Simulation summary

amorphous SiO2 with 4.1×10¹⁴ OH/cm², reaction O-H* + Ru(tmm)(CO)3 → O-Ru(CO)3(tmm·H)* (Ru(tmm)(CO)3 = tricarbonyl(trimethylenemethane)ruthenium) at a full inhibitor layer of HCOOH (bound by HCOOH + OH* → CHO2* + H2O; 4.1 per nm²), less one molecule per cell,, A = 1.45 nm² per cell by rev-vdW-DF2//r2SCAN+rVV10 (remark: not checked against measurements; one patch of a glass that a learned potential made; the slab has a lower form) -> ETS relative to the separated reactants 0.82 eV, activation barrier from the adsorbed state 1.28 eV, ΔETS = ETS(with inhibitor) − ETS(without inhibitor), best site on each surface 0.58 eV, ΔE_rxn (separated reactants → adsorbed products) 0.06 eV